Formula & System & Functional & Remark & Result \\
\hline
surface reaction MoHCl4_ads → MoCl4_ads + H_ads on single-crystal Mo(110) & - & rev-vdW-DF2 & this method puts whole depositions too far uphill & ΔE_rxn (species adsorbed separately) -1.11 eV \\
amorphous SiO2 with 4.1 OH per nm² & reaction O-H* + O-AlMe2* → (O)2AlMe* + CH4 (later ligand exchange; following O-H* + AlMe3 → O-AlMe2* + CH4; the grafted Al is bonded to one O and one OH of the surface), 1.45 nm² cell & RPBE//r2SCAN+rVV10 & not checked against measurements; one patch of a glass that a learned potential made & reaction energy ΔEr to the isolated products -1.00 eV; reaction energy to the adsorbed products, before desorption -0.89 eV; desorption energy of the volatile product -0.11 eV \\
Rh(cyclo[C(CHCH3)CHCHCHCH])(chd)* dissociation on Rh(211) (forming Rh(chd)* + cyclo[C(CHCH3)CHCHCHCH]*) & chd: 1,3-cyclohexadiene & RPBE//rev-vdW-DF2 & this method puts whole depositions too far uphill & ΔE_rxn (species adsorbed separately) -0.72 eV \\
Ru (0001), bare & reaction SiH3(NiPr2) → SiH2(NiPr2)* + H* (SiH3(NiPr2) = (diisopropylamino)silane) at a full inhibitor layer of (dimethylamino)trimethylsilane (bound by SiMe3(NMe2) → SiC5H14N* + ½ H2; 1.9 per nm²), less one molecule per cell,, 1.57 nm² surface unit cell & optB88-vdW//r2SCAN+rVV10 & not checked against measurements & reaction energy before product desorption, relative to the separated reactants -3.47 eV \\
C6* (ring) → C6* (chain) on Ir(111) & chain-C6: a chain of bare carbon atoms, ring-C6: a ring of bare carbon atoms & r2SCAN+rVV10//rev-vdW-DF2 & not checked against measurements & ΔE_rxn (species adsorbed separately) 0.26 eV \\
Ti(CH3CH(CH2)CH3)Cl3(ad) → TiCl3(ad) + CH3CH(CH2)CH3(ad) (γ-TiAl(110) slab, Al termination) & - & optB88-vdW//rev-vdW-DF2 & this method puts whole depositions too far uphill & ΔE_rxn (species adsorbed separately) 0.33 eV \\
amorphous Si3N4 with 4.3 F and 4.3 NH per nm² & reaction N-H* + MoCl5 → N-MoCl4* + HCl, 1.16 nm² cell & optB88-vdW//r2SCAN+rVV10 & not checked against measurements; its edge-sharing tetrahedra may be unusually reactive; one patch of a glass that a learned potential made; the slab has a lower form & reaction energy before product desorption, relative to the separated reactants -0.94 eV; reaction energy from the separated reactants to the separated products -0.49 eV; ΔE_des (gaseous product) 0.45 eV \\
CH3OH(ads) → CH3(ads) + OH(ads) on C49-TiSi2(021) (Si termination, a < c < b) & - & optB88-vdW//rev-vdW-DF2 & not checked against measurements & ΔE_rxn (species adsorbed separately) -2.24 eV \\
Cu (111), bare & reaction thiophene → C4H3S* + H* (by C-H scission), 0.88 nm² surface unit cell & r2SCAN+rVV10 & not checked against measurements & ΔE, separated reactants → adsorbed products, annealed surface -0.59 eV \\
dissociation step *AlH(CH3)2Cl → *AlH(CH3)Cl + *CH3 on the (110) facet of NiAl terminated by both Al and Ni & - & r2SCAN+rVV10//rev-vdW-DF2 & this method puts whole depositions too far uphill & ΔE_rxn (species adsorbed separately) -0.94 eV \\
(111) surface of platinum carrying 3.7 Br per nm² on the terrace & etch step *PtBr + *Br → PtBr2(g) (the Pt is an adatom, and takes Br from the terrace), surface unit cell of 1.07 nm² & rev-vdW-DF2//r2SCAN+rVV10 & not checked against measurements; its electronic state is in doubt; other bonds change too & reaction energy to the adsorbed products, before desorption -0.46 eV \\
[Al(N(CH3)2)2(acac)](ad) → [Al(N(CH3)2)(acac)](ad) + N(CH3)2(ad) on RhAl(110) (Al/Rh termination) & acac: acetylacetonate & optB88-vdW//rev-vdW-DF2 & this method puts whole depositions too far uphill & ΔE_rxn (species adsorbed separately) -0.44 eV \\
dissociation of adsorbed SiF2CH3 into adsorbed CH3 and SiF2 on the Si-terminated (112) surface of tetragonal MoSi2 & - & rev-vdW-DF2 & not checked against measurements & ΔE_rxn (species adsorbed separately) -0.07 eV \\
step in which adsorbed C2H5 and adsorbed O react to give adsorbed C2H4 and adsorbed OH on W(110) & - & rev-vdW-DF2 & not checked against measurements & ΔE_rxn (species adsorbed separately) 0.64 eV \\
bare TiN(100) & reaction TiCl4 → TiCl4* (between the inhibitors) at a full inhibitor layer of acetylacetone (enol) (bound by Hacac → C5H7O2* + ½ H2; 3.4 per nm²), less one molecule per cell,, 1.78 nm² cell & rev-vdW-DF2//r2SCAN+rVV10 & not checked against measurements & reaction energy before product desorption, relative to the separated reactants -1.49 eV \\
clean vicinal Si(001)-2×1 with rebonded SB steps & reaction C2H2(g) → C2H2* (addition to dangling bonds; one C atom bonds to each site) at the two atoms of the upper terrace's last dimer (bare Si and bare Si), surface cell area 4.73 nm² & RPBE//r2SCAN+rVV10 & not checked against measurements; the steps were kept buckled, though a level form with spins is lower in some methods & E_rxn (product vs. separated reactants) -2.38 eV \\
the reaction Mo(NH2)(PF3)* → Mo(NH)(PF3)* + H* on Mo/N-terminated β-Mo2N(001) & - & RPBE//rev-vdW-DF2 & this method puts whole depositions too far uphill & ΔE_rxn (species adsorbed separately) 0.09 eV \\
dissociation AlBr* → Al* + Br* on Al/Sc-terminated Al3Sc(111) & - & r2SCAN+rVV10//rev-vdW-DF2 & this method puts whole depositions too far uphill & ΔE_rxn (species adsorbed separately) -0.09 eV \\
the reaction SiH2N(C(CH3)(NCH3))(CH3)* → Me-amd* + SiH2* on Sc/Si-terminated ScSi(010) (axes c < a < b) & Me-amd: N,N'-dimethylacetamidinate & rev-vdW-DF2 & not checked against measurements; the program warned about an electronic state & ΔE_rxn (species adsorbed separately) -0.89 eV \\
a-Ta2O5 with a surface OH coverage of 4.7 per nm² & reaction O-[C3H9Si]* + MoCl5 → O-MoCl4* + [C3H9Si]Cl at a full inhibitor layer of (dimethylamino)trimethylsilane (bound by SiMe3(NMe2) + H* → SiC3H9* + C2H7N; 3.9 per nm²), 1.27 nm² surface unit cell & r2SCAN+rVV10 & not checked against measurements; one patch of a glass that a learned potential made; other bonds change too; the slab has a lower form & reaction energy before product desorption, relative to the separated reactants 1.33 eV; reaction energy from the separated reactants to the separated products -0.89 eV \\
step in which adsorbed NH3 and adsorbed I react to give adsorbed NH2 and adsorbed HI on Co(0001) & - & rev-vdW-DF2 & not checked against measurements & ΔE_rxn (species adsorbed separately) 2.00 eV \\
reaction Co(tmeda)* → Co(CH3N(CH2)CH2CH2N(CH3)CH3)* + H* on Al/Co-terminated CoAl(110) & tmeda: tetramethylethylenediamine & r2SCAN+rVV10//rev-vdW-DF2 & this method puts whole depositions too far uphill; the energy of spin polarization is rev-vdW-DF2's; the slab's lower magnetic state isn't used & ΔE_rxn (species adsorbed separately) -0.21 eV \\
C2H2* → CHC* + H* on the Al-terminated θ-CuAl2(001) surface & - & rev-vdW-DF2 & not checked against measurements; the surface itself rearranges & ΔE_rxn (species adsorbed separately) 0.88 eV \\
the reaction TaCp(CO)2* → Ta(CO)2* + (Cp)* on Si-terminated TaSi2(10-12) & - & r2SCAN+rVV10//rev-vdW-DF2 & this method puts whole depositions too far uphill; the surface itself rearranges & ΔE_rxn (species adsorbed separately) 1.12 eV \\